[r2SCAN meta-GGA] Rb₂SrZn₃F₁₂ (space group R3̄m): magnitude of e²qQ/h at the Sr site = 61.8 MHz, maximum strontium nuclear quadrupole resonance (NQR) frequency = 10.3 MHz, EFG Vzz (Zn) = 2.40 ×10²¹ V/m², Zn quadrupolar asymmetry parameter ηQ = 0.73, magnitude of e²qQ/h at the Zn site = 7.09 MHz, maximum zinc nuclear quadrupole resonance (NQR) frequency = 1.96 MHz
[r2SCAN+rVV10] Rb₂KHg₂Cl₇ (space group I4/mmm): magnitude of e²qQ/h at the K site = 0.422 MHz, maximum potassium nuclear quadrupole resonance (NQR) frequency = 0.211 MHz
[r2SCAN meta-GGA] TiV₂Mo₃B₄ (space group Amm2): magnitude of e²qQ/h at the V site = 0.122 MHz, maximum vanadium nuclear quadrupole resonance (NQR) frequency = 0.024 MHz
[r2SCAN+rVV10] (NH₄)₂S₂O₈ (space group P2₁/c): magnitude of e²qQ/h at the S site = 12.7 MHz, maximum sulfur nuclear quadrupole resonance (NQR) frequency = 6.39 MHz
[r2SCAN+rVV10] Sr2MgAg3Bi4 (space group P-4m2): magnitude of e²qQ/h at the Mg site = 1.86 MHz, maximum magnesium nuclear quadrupole resonance (NQR) frequency = 0.559 MHz
[r2SCAN+rVV10] K₂MgPa₂Se₆ (space group C2/m): magnitude of e²qQ/h at the Mg site = 1.77 MHz, maximum magnesium nuclear quadrupole resonance (NQR) frequency = 0.529 MHz
[r2SCAN meta-GGA] CaCoGe₃ (space group I4mm): magnitude of e²qQ/h at the Co site = 4.13 MHz, maximum cobalt nuclear quadrupole resonance (NQR) frequency = 0.884 MHz
[r2SCAN+rVV10] K₂LiSbBr₆ (space group R3̄): magnitude of e²qQ/h at the Li site = 0.013 MHz, maximum lithium nuclear quadrupole resonance (NQR) frequency = 0.006 MHz, EFG Vzz (Sb) = 0.56 ×10²¹ V/m², Sb quadrupolar asymmetry parameter ηQ = 0.00, magnitude of e²qQ/h at the Sb site = 7.32 MHz, maximum antimony nuclear quadrupole resonance (NQR) frequency = 2.20 MHz
[r2SCAN+U] Bi2NiO6 (space group P42/mnm): magnitude of e²qQ/h at the Ni site = 3.74 MHz, maximum nickel nuclear quadrupole resonance (NQR) frequency = 1.99 MHz
[r2SCAN meta-GGA] VNiGa₂ (space group P4/mmm): magnitude of e²qQ/h at the Ni site = 10.9 MHz, maximum nickel nuclear quadrupole resonance (NQR) frequency = 5.46 MHz, EFG Vzz (Ga) = -4.94 ×10²¹ V/m², Ga quadrupolar asymmetry parameter ηQ = 0.00, magnitude of e²qQ/h at the Ga site = 20.4 MHz, maximum gallium nuclear quadrupole resonance (NQR) frequency = 10.2 MHz
[r2SCAN meta-GGA] La₂RuAuN (space group P4/mmm): magnitude of e²qQ/h at the Ru site = 237 MHz, maximum ruthenium nuclear quadrupole resonance (NQR) frequency = 71.1 MHz, EFG Vzz (N) = -3.12 ×10²¹ V/m², N quadrupolar asymmetry parameter ηQ = 0.00, magnitude of e²qQ/h at the N site = 1.54 MHz, maximum nitrogen nuclear quadrupole resonance (NQR) frequency = 1.16 MHz
[r2SCAN meta-GGA] Hf₃ZrCo (space group Cmmm): magnitude of e²qQ/h at the Co site = 42.3 MHz, maximum cobalt nuclear quadrupole resonance (NQR) frequency = 9.02 MHz